DFT results

HISS run on SiO2 on strained Si0.75Ge0.25(110), lattice-matched in-plane to Si, Si dangling bond (backed by three Si, a centre of the Pb family) with added H near the interface, 0.8 Å deep in Si0.75Ge0.25, measured from interface 2 (remark: one site in one model; shallow levels aren't counted; a lower structure may be missing) finished: stable charge across the gap of Si0.75Ge0.25 = 0.00 e